DFT results

| crystal | space group | method | remark | energy relative to the Pm order [meV/atom] |
|---|---|---|---|---|
| GePdPtSi | Cc | DFT (r2SCAN) | doubtful: it includes the strain energy of another functional's geometry | -11.91 |
| MgCdZn2O4 | Amm2 | TPSS | doubtful: it includes the strain energy of another functional's geometry | -0.814 |